DFT results

crystal  system  functional  remark  result
dimerized Ge(100)-(2×1) with one OH at the same end of every dimer in the row and one H at the opposite end  etch step (*Ge)2(*GeH)Ge(OH) + HCl(g) → (*Ge)2GeCl(OH) + *GeH2 (HCl breaking the Ge-Ge dimer bond), at the Ge whose 2.51 Å bond ruptures, initially bound to O at 1.80 Å and to Ge at 2.44, 2.45 and 2.51 Å, lateral cell area 1.28 nm²  transition-state theory on r2SCAN+rVV10  this method missed its lab check on barriers; a higher saddle may lie on the way; a lower path may exist; a proton is already shared or passed in the adsorbed state  log10(k/s⁻¹) for barrier crossing from the adsorbed state at 25 °C -12.3; log10(k/s⁻¹) for barrier crossing from the adsorbed state at 250 °C -1.2; log10(k/s⁻¹) for barrier crossing from the adsorbed state at 600 °C 4.7
amorphous SiO2 with 4.1 OH per nm²  reaction O-Si(NCO)3* + H2O → O-Si(NCO)2(OH)* + HNCO (co-reactant's ligand exchange; following O-H* + Si(NCO)4 → O-Si(NCO)3* + HNCO; the grafted Si is bonded to one O of the surface), 1.45 nm² cell  transition-state theory on r2SCAN+rVV10  this method missed its lab check on barriers; a higher saddle may lie on the way; one patch of a glass that a learned potential made  log10(k/s⁻¹) from the adsorbed state at 300 °C 5.1; log10(k/s⁻¹) from the adsorbed state at 400 °C 5.9
β-Si3N4(0001) with 6.0 NH2 and 6.0 NH per nm²  reaction N-H* + Cu(dmap)2 → N-Cu(dmap)* + Hdmap (first ligand exchange; dmap = 1-dimethylamino-2-propoxo), 1.50 nm² cell  transition-state theory on r2SCAN+rVV10  this method missed its lab check on barriers; the products lie above the transition state  log10(k/s⁻¹) from the adsorbed state at 100 °C 1.3; log10(k/s⁻¹) from the adsorbed state at 200 °C 3.7; log10(k/s⁻¹) from the adsorbed state at 300 °C 5.3; log10(k/s⁻¹) from the adsorbed state at 400 °C 6.4
H-saturated Si(100)-2×1 (two H per dimer, one on each Si)  reaction Si-H* + InEt3 → Si-InEt2* + C2H6 (ligand exchange on a hydrogen-ended surface), 1.18 nm² supercell  transition-state theory on r2SCAN+rVV10  not checked against measurements  log10(k/s⁻¹) from the adsorbed state at 100 °C 0.9; log10(k/s⁻¹) from the adsorbed state at 200 °C 3.3; log10(k/s⁻¹) from the adsorbed state at 300 °C 4.9; log10(k/s⁻¹) from the adsorbed state at 400 °C 6.0
bare monoclinic ZrO2(-111)  reaction ZnEt2 → ZnEt* + Et* (dissociative adsorption), 1.33 nm² cell  transition-state theory on rev-vdW-DF2//r2SCAN+rVV10  r2SCAN+rVV10 missed its lab check on barriers; a lower path may exist; the saddle may be that of another motion  log10(k/s⁻¹) from the adsorbed state at 100 °C 4.4; log10(k/s⁻¹) from the adsorbed state at 200 °C 6.3; log10(k/s⁻¹) from the adsorbed state at 300 °C 7.4; log10(k/s⁻¹) from the adsorbed state at 400 °C 8.3
GaN(0001), with three F for every four top Ga atoms  ligand transfer F* + AlCl(CH3)2 → CH3* + AlFCl(CH3), which hands CH3 to a top Ga atom (originally bonded to 3 N and 3 F), 1.40 nm² cell  transition-state theory on ωB97M-V//r2SCAN+rVV10  r2SCAN+rVV10 missed its lab check on barriers; a barrierless path may exist; a bond has opened before the start, over an unknown barrier; other bonds change too; the polar slab has an unscreened field; the products lie above the transition state  log10(k/s⁻¹) from the adsorbed state at 150 °C 10.7; log10(k/s⁻¹) from the adsorbed state at 250 °C 11.1; log10(k/s⁻¹) from the adsorbed state at 350 °C 11.3
chlorinated α-Al2O3(0001), with 5.1 terminal Cl and 5.1 bridging OH per nm²  reaction O-H* + ZnEt2 → O-ZnEt* + C2H6 (first ligand exchange), 1.37 nm² surface cell  transition-state theory on rev-vdW-DF2//r2SCAN+rVV10  r2SCAN+rVV10 missed its lab check on barriers; a lower path may exist  log10(k/s⁻¹) from the adsorbed state at 100 °C 4.7; log10(k/s⁻¹) from the adsorbed state at 200 °C 6.5; log10(k/s⁻¹) from the adsorbed state at 300 °C 7.6; log10(k/s⁻¹) from the adsorbed state at 400 °C 8.4
clean anatase-TiO2(101)  reaction Si2Cl6 → SiCl3* + SiCl3* (dissociative adsorption; SiCl3 = trichlorosilyl), 1.16 nm² supercell  transition-state theory on HSE06-D3(BJ)//r2SCAN+rVV10  r2SCAN+rVV10 missed its lab check on barriers  log10(k/s⁻¹) from the adsorbed state at 400 °C 3.5
InP (110) surface, otherwise clean  reaction AsH2* → AsH* + H* (decomposition of an adsorbed fragment; the group's H moves to a surface P atom that is three or more bonds from its site) at two bonded surface atoms (In-AsH2 and P-H), 1.47 nm² surface cell  transition-state theory on r2SCAN+rVV10  this method missed its lab check on barriers  log10 of k in 1/s for the activated step at a temperature of 400 °C 3.7; log10 of k in 1/s for the activated step at a temperature of 550 °C 5.2; log10 of k in 1/s for the activated step at a temperature of 700 °C 6.3
Si0.5Ge0.5(100)(2×1) with two H per dimer (one on each atom)  etch step (*Ge)(*Si)GeF2 + HF(g) + H2O(g) → (*Ge)GeF3 + *SiH + H2O(g) (HF breaking the Ge-Si back bond, with H2O as the proton's relay; once the site has reacted with 1 HF), reacting Ge with initial Ge–F 1.75, 1.77 Å, Ge–Si 2.39 Å and Ge–Ge 2.43 Å, 2.39 Å bond cleaved, 1.22 nm² supercell  transition-state theory on r2SCAN+rVV10  this method missed its lab check on barriers; a lower path may exist; one random arrangement of the alloy  log10(k/s⁻¹) for barrier crossing from the adsorbed state at 25 °C -18.0; log10(k/s⁻¹) for barrier crossing from the adsorbed state at 250 °C -5.5; log10(k/s⁻¹) for barrier crossing from the adsorbed state at 600 °C 1.2
clean GaAs(110)  reaction Mg(C5H5)2(g) → MgC5H5* + C5H5* (dissociative adsorption; MgC5H5 goes to the Ga atom and C5H5 to the As atom) at two top atoms that face each other across a trough (bare Ga and bare As), 1.35 nm² cell  transition-state theory on r2SCAN+rVV10  this method missed its lab check on barriers; a lower path may exist  log k (base 10, s⁻¹) relative to an intermediate as the starting state, T = 400 °C -4.6; log k (base 10, s⁻¹) relative to an intermediate as the starting state, T = 550 °C -1.3; log k (base 10, s⁻¹) relative to an intermediate as the starting state, T = 700 °C 1.0
(110) surface of GaP, otherwise clean  reaction SiH3* → SiH2* + H* (decomposition of an adsorbed fragment; the group's H moves to a surface Ga atom that is two bonds from its site, and its Si atom bonds to a surface P atom that is three or more bonds from its site) at two bonded surface atoms (Ga-SiH3 and P-H), 1.25 nm² supercell  transition-state theory on r2SCAN+rVV10  this method missed its lab check on barriers  decimal log of the per-second rate constant for surmounting the reaction barrier at 400 °C 5.3; decimal log of the per-second rate constant for surmounting the reaction barrier at 550 °C 6.4; decimal log of the per-second rate constant for surmounting the reaction barrier at 700 °C 7.2
bare Al(111) facet  reaction OH* → O* + H* (ligand's decomposition on a metal; following H2O → OH* + H), 1.10 nm² surface cell  transition-state theory on rev-vdW-DF2//r2SCAN+rVV10  not checked against measurements  log10 of k in 1/s for the activated step at a temperature of 100 °C 4.6; log10 of k in 1/s for the activated step at a temperature of 200 °C 6.4; log10 of k in 1/s for the activated step at a temperature of 300 °C 7.5; log10 of k in 1/s for the activated step at a temperature of 400 °C 8.4
a-InGaZnO4 (6.9 OH/nm²)  reaction OH* + EtSH → SEt* + H2O (surface group's replacement), 1.16 nm² supercell  transition-state theory on rev-vdW-DF2//r2SCAN+rVV10  not checked against measurements; one patch of a glass that a learned potential made  log10(k/s⁻¹) from the adsorbed state at 400 °C 10.8
bare (010) surface of β-Ga2O3  reaction NH3 → NH2* + H* (dissociative adsorption), 1.37 nm² surface cell  transition-state theory on RPBE//r2SCAN+rVV10  r2SCAN+rVV10 missed its lab check on barriers  log10(k/s⁻¹) from the adsorbed state at 100 °C 2.9; log10(k/s⁻¹) from the adsorbed state at 200 °C 4.9; log10(k/s⁻¹) from the adsorbed state at 300 °C 6.3; log10(k/s⁻¹) from the adsorbed state at 400 °C 7.2
a-HfO2 (6.7 OH/nm²)  reaction O-H* + AlMe2Cl → O-AlMeCl* + CH4 (first ligand exchange), 1.19 nm² supercell  transition-state theory on RPBE//r2SCAN+rVV10  r2SCAN+rVV10 missed its lab check on barriers; one patch of a glass that a learned potential made; other bonds change too  log10(k/s⁻¹) from the adsorbed state at 100 °C 3.2; log10(k/s⁻¹) from the adsorbed state at 200 °C 5.2; log10(k/s⁻¹) from the adsorbed state at 300 °C 6.5; log10(k/s⁻¹) from the adsorbed state at 400 °C 7.4
(11-20)-oriented 4H-SiC with an otherwise H-saturated surface  reaction F* + H* → HF(g) (recombinative desorption) at two bonded surface atoms (Si-F and C-H), 1.07 nm² supercell  transition-state theory on rev-vdW-DF2//r2SCAN+rVV10  r2SCAN+rVV10 missed its lab check on barriers; the products lie above the transition state  decimal log of the per-second rate constant for surmounting the reaction barrier at 1100 °C 0.6; decimal log of the per-second rate constant for surmounting the reaction barrier at 1350 °C 2.7; decimal log of the per-second rate constant for surmounting the reaction barrier at 1600 °C 4.2
hydroxylated hexagonal La2O3(0001) surface with 10.0 OH/nm²  reaction O-H* + O-Zr(NEtMe)3* → (O)2Zr(NEtMe)2* + HNEtMe (later ligand exchange; following O-H* + Zr(NEtMe)4 → O-Zr(NEtMe)3* + HNEtMe; the grafted Zr is bonded to one O and one OH of the surface), 1.20 nm² surface cell  transition-state theory on r2SCAN+rVV10  this method missed its lab check on barriers  log10 of k in 1/s for the activated step at a temperature of 100 °C 10.8; log10 of k in 1/s for the activated step at a temperature of 200 °C 11.2; log10 of k in 1/s for the activated step at a temperature of 300 °C 11.5; log10 of k in 1/s for the activated step at a temperature of 400 °C 11.7
InSb (110) surface, otherwise clean  reaction H* + H* → H2(g) (recombinative desorption) at two top atoms that face each other across a trough (In-H and Sb-H), 1.80 nm² surface cell  transition-state theory on r2SCAN+rVV10  this method missed its lab check on barriers  log10 of k in 1/s for the activated step at a temperature of 300 °C 8.1; log10 of k in 1/s for the activated step at a temperature of 400 °C 8.8; log10 of k in 1/s for the activated step at a temperature of 500 °C 9.3
bare Ir(111) facet  reaction Et* → CH2=CH2* + H* (ligand's decomposition on a metal; following C2H6 → Et* + H), 1.02 nm² surface cell  transition-state theory on r2SCAN+rVV10  -  log10 of k in 1/s for the activated step at a temperature of 100 °C 8.1; log10 of k in 1/s for the activated step at a temperature of 200 °C 9.0; log10 of k in 1/s for the activated step at a temperature of 300 °C 9.7; log10 of k in 1/s for the activated step at a temperature of 400 °C 10.2
bare Cu2O(111)  reaction WF6 → WF5* + F* (dissociative adsorption), 1.24 nm² supercell  transition-state theory on rev-vdW-DF2//r2SCAN+rVV10  r2SCAN+rVV10 missed its lab check on barriers; other bonds change too  log10(k/s⁻¹) from the adsorbed state at 100 °C 11.7; log10(k/s⁻¹) from the adsorbed state at 200 °C 11.9; log10(k/s⁻¹) from the adsorbed state at 300 °C 12.1; log10(k/s⁻¹) from the adsorbed state at 400 °C 12.2
HfF4(100)  ligand transfer F* + Zn(C2H5)2 → C2H5* + ZnF(C2H5), which hands C2H5 to a top Hf atom (originally bonded to 6 F), 1.52 nm² surface cell  transition-state theory on rev-vdW-DF2//r2SCAN+rVV10  r2SCAN+rVV10 missed its lab check on barriers; a higher saddle may lie on the way; the barrier may be largely the molecule's release from another site; the products lie above the transition state  log10(k/s⁻¹) from the adsorbed state at 150 °C 8.3; log10(k/s⁻¹) from the adsorbed state at 250 °C 9.0; log10(k/s⁻¹) from the adsorbed state at 350 °C 9.4